At the r²SCAN+rVV10 level, a full inhibitor layer of benzoic acid (bound by PhCOOH → C7H5O2* + ½ H2) on bare W(110) (1.48 nm² cell, 2.0 molecules per nm²) shows a diameter of the widest opening once the most weakly held molecule is removed of 6.6 Å, a fraction of the surface covered by the molecules' van der Waals spheres of 0.88, a diameter of the widest opening of 1.3 Å and a mean height of the molecules' top atoms above the surface of 2.9 Å.
At the r²SCAN+rVV10 level, a free-standing (111) slab of cubic (Fm-3m) HfO2 with 5 cation layers (in-plane lattice relaxed, with areas as cut, bare, held to its symmetry) (remark: not checked against measurements; keeps its phase only while its symmetry is held) shows a spacing between cation layers 1 and 2 (counted from the surface, mean of both faces) of 2.955 Å and a spacing between cation layers 2 and 3 (counted from the surface, mean of both faces) of 3.005 Å.
According to r²SCAN-D4//ωB97X-D3(BJ), the gas-phase dissociation AuMe(N2) → Au(N2) + CH3 (remark: not checked against measurements; a ligand is only loosely held, with no true bond) has a bond dissociation energy at 0 K of 3.40 eV.
At the transition-state theory on optB88-vdW//r²SCAN+rVV10 level, the reaction [C8H17S]* + MoO2Cl2 → Cl* + [C8H17S]MoO2Cl at a full inhibitor layer of 1-octanethiol (bound by OctSH + OH* → C8H17S* + H2O; 4.5 per nm²), less one molecule per cell, on amorphous Al2O3 with 7.2 OH per nm² (1.11 nm² cell, gas at 10 Pa) (remark: not checked against measurements; from a constrained structure, not a true saddle; one patch of a glass that a learned potential made; the slab has a lower form; the true top may be higher; with estimated vibrations) shows a Arrhenius activation energy of the reaction from the adsorbed state (400 °C) of 0.47 eV, a log10 of the rate constant of the reaction from the adsorbed state in s⁻¹ (400 °C) of 9.7, a log10 of the reverse rate constant in s⁻¹ (400 °C) of 10.0 and a log10 of the reaction probability per collision (400 °C) of -5.0.
According to LAK on r²SCAN geometries, an In atom (neighbours O at 2.13, 2.15, 2.17, 2.18, 2.19 and 2.22 Å; nearest metal Zn at 2.86 Å; 4.42 Å from the defect) at interstitial H (charge 0; as H on metal; nearest metals Zn at 1.8 Å, In at 2.0 Å, Zn at 2.8 Å, Zn at 2.9 Å and Zn at 3.0 Å) in amorphous indium zinc oxide with an atomic In:Zn ratio of 1:5 (remark: a learned potential made the glass; the structure isn't a minimum in HSE06; this form is never the stable one in HSE06) has a net s spin on the atom (in its PAW sphere) of -0.001 electrons, a net p spin on the atom (in its PAW sphere) of 0.000 electrons and a net d spin on the atom (in its PAW sphere) of 0.001 electrons.
According to DD-PBE0 on HSE06 geometries, a vacant O site in hexagonal germanium oxide (charge +1, spin 1/2, about C1 symmetry, nucleus: Ge with 4 O at 1.74 to 1.75 Å, 3.18 Å from the atom with the most spin) (remark: this charge is never the stable one; the isotropic part lacks core polarization) has an isotropic ⁷³Ge hyperfine coupling a of -22.8 MHz and an axial ⁷³Ge hyperfine coupling b (A∥ = a + 2b) of -1.13 MHz.
At the r²SCAN-D4//ωB97X-D3(BJ) level, the gas-phase DEA reaction PtOF + e⁻ → PtO + F⁻ (remark: not checked against measurements; a ground state's spin is unsure) shows a thermochemical threshold energy at 0 K of 0.62 eV.
At the r²SCAN-D4//ωB97X-D3(BJ) level, gaseous Co(C2H4)2 (name: bis(ethylene)cobalt) (remark: not checked against measurements) shows an adiabatic electron affinity of 0.36 eV and an anion vertical detachment energy of 0.84 eV.
According to ωB97X-D3(BJ), the first-order saddle point on the gas-phase potential energy surface for MoOCl4 + cyclo[OSiH2OSiH2OSiH2] → MoO(OSiH2OSiH2OSiH2Cl)Cl3 (singlet path; second reactant: a molecular model of a siloxane ring of three Si; surface modeled: silica) has a magnitude of the imaginary frequency of 154 cm-1 and a total Hirshfeld charge on the first reactant's atoms of 0.09 e.
According to r²SCAN-D4//ωB97X-D3(BJ), the polar dissociation of an isolated TiF2Cl molecule to TiFCl⁺ and F⁻ by electron impact (remark: not checked against measurements; an electronic state is unsure) has a thermochemical threshold energy at 0 K of 10.98 eV.
At the r²SCAN ΔSCF on r²SCAN+rVV10 geometries level, a C atom (in C9H23HfN2O; bonded to 3 H and C; one of 4 alike) of the adsorbed product of the step O-Hf(NEtMe)3* + iPrOH → O-Hf(NEtMe)2(OiPr)* + HNEtMe (earlier: Hf(NEtMe)4 binds at O-H and loses NEtMe as HNEtMe) on SiO2(101) (α-cristobalite, single SiOH: 4.9 nm⁻²) (coverage 0.61 per nm²) (remark: its lab check passed, but had no case like this; the product may have lower forms) shows a core-level C 1s binding energy (from the vacuum level of the adsorbate-free surface, calibrated to one measured line) of 289.90 eV.
According to HSE06, a Ga dangling bond (backed by three N) near the interface of SiO2 on the polar faces of GaN (0.7 Å into the GaN from interface 1, the Ga face, (0001), of GaN against SiO2, total charge 0, reaction: Ga-H + H2O → Ga-OH + H2) (remark: one path at one site in one model; the molecule starts bonded to another atom; an end point may not be fully relaxed; not checked against measurements) has an energy of the initial state relative to the neutral passivated site alone and H2O in the gas of -1.59 eV.
According to HSE06, Te on Se's site in free-standing monolayer 2H-WSe2 (remark: not checked against measurements) has a formation energy when neutral (from solid Te and solid Se) of 0.85 eV.
At the CCSD(T)//ωB97X-D3(BJ) level, the gas-phase silylation Cu(Me-amd) + Si2H6 → Cu(SiH3) + SiH3N(C(CH3)(NCH3))(CH3) (Me-amd: N,N'-dimethylacetamidinate) (remark: not checked against measurements) shows a reaction enthalpy at 298 K of -46.8 kJ/mol.
According to LAK on r²SCAN geometries, an In atom (neighbours O at 2.09, 2.09, 2.13, 2.14 and 2.21 Å; nearest metal Ga at 3.04 Å; 5.07 Å from the defect) at an O vacancy (charge +1; the missing O was bonded to 3 In and 1 Zn; nearest metals In at 2.1 Å, Zn at 2.2 Å, In at 2.6 Å, In at 3.1 Å and In at 3.3 Å) in non-crystalline InGaZnO4 formed by cooling at 3 kelvin per picosecond (remark: not checked against measurements; a learned potential made the glass; it may ionize in a larger cell; the isotropic part lacks core polarization; this form is never the stable one in HSE06) has an isotropic ¹¹⁵In hyperfine coupling of 256 MHz, a principal ¹¹⁵In hyperfine value (smallest in size) of 253 MHz, a principal ¹¹⁵In hyperfine value (middle in size) of 254 MHz and a principal ¹¹⁵In hyperfine value (largest in size) of 263 MHz.
At the rev-vdW-DF2 level, cyclo[CH2CH2CHCHCH2CHCHCH]* + O* → cyclo[CCH2CH2CHCHCH2CHCH]* + OH* on Rh(211) (remark: this method missed its lab check) shows an activation barrier from the separately adsorbed reactants of 1.17 eV.
At the r²SCAN+rVV10 level, the reaction N-H* + MoOF4 → N-MoOF3* + HF on β-Si3N4(0001) with 6.0 OH and 6.0 NH per nm² (1.50 nm² cell) (remark: not checked against measurements; other bonds change too; the slab has a lower form) shows a reaction energy (from the separated reactants to the separated products) of 0.05 eV.
According to r2SCAN, Ti-alloyed polar Pca2₁ HfO2 with Ti on 6.25% of cation sites ((111) film at -3% biaxial strain, one quasi-random Hf30Ti2O64 cell) (remark: not checked against measurements) has a lattice constant a of 5.167 Å, a lattice constant b of 4.958 Å and a lattice constant c of 4.996 Å.
According to optB88-vdW//r²SCAN+rVV10, methoxo(methyl)bis(methylcyclopentadienyl)hafnium adsorbed on native oxide of molybdenum, modeled as amorphous MoO3 with 4.1 OH per nm² (1.46 nm² cell) (remark: not checked against measurements; a lower, reacted state exists; an electron probably moves on adsorption; one patch of a glass that a learned potential made) has a molecular adsorption energy (negative if bound) of -1.35 eV.
According to transition-state theory on RPBE//r²SCAN+rVV10, the etch step (*Si)2(*SiH)GeH + H2O(g) → (*Si)2GeH(OH) + *SiH2 (H2O breaking the Ge-Si dimer bond) on Si0.5Ge0.5(100) (2×1) reconstruction with one H on each atom of the dimers (at a site where one Ge atom starts bonded to H at 1.54, Si at 2.40, Si at 2.41, Si at 2.44 Å, 1.22 nm² cell) (remark: r2SCAN+rVV10 missed its lab check on barriers; one random arrangement of the alloy) has a log10 of the rate of crossing the barrier in s⁻¹ (from the gas at 1 Torr, per free site, 25 °C) of -24.1, a log10 of the rate of crossing the barrier in s⁻¹ (from the gas at 1 Torr, per free site, 250 °C) of -12.5 and a log10 of the rate of crossing the barrier in s⁻¹ (from the gas at 1 Torr, per free site, 600 °C) of -6.2.
At the transition-state theory on optB88-vdW//r²SCAN+rVV10 level, the reaction RuO4 → RuO3* + O* at a full inhibitor layer of CF3COOH (bound by CF3COOH → C2O2F3* + ½ H2; 5.6 per nm²) on TiN(100) (clean surface) (1.78 nm² cell, gas at 10 Pa) (remark: not checked against measurements; from a constrained structure, not a true saddle; other bonds change too; the inhibitors move aside, over an unknown barrier; the top may be a constrained point on the way into the layer; with estimated vibrations) shows a log10 of the reverse rate constant in s⁻¹ (250 °C) of -0.9.
According to r²SCAN on r²SCAN+rVV10 geometries, a surface Si atom (bonded to 3 Si, and to N of the adsorbate; 0.3 Å below the adsorbate-free surface's top heavy atom) beside intact adsorbed trisilylamine on bare Si(100) slab with p(2×2) dimer buckling (coverage 0.85 per nm²) (remark: at best metastable, as a reacted form is lower) has a Bader charge of Si (ground state) of 0.33 e and a Bader charge of Si (with the core hole, counting its charge) of -0.54 e.
At the DD-RSH-CAM level, W at the Sn position in tetragonal rutile tin(IV) oxide shows an emission width at 300 K (hole capture at charge +1) of 0.68 eV.
At the rev-vdW-DF2 level, atomic carbon adsorbed on ruthenium (0001) with iodine preadsorbed at 5.9 atoms/nm² (1.02 nm² cell) shows a net Bader charge on the adsorbate of -0.59 e, a work function change on adsorption of 0.16 eV and a highest harmonic wavenumber of the adsorbate of 625 cm-1.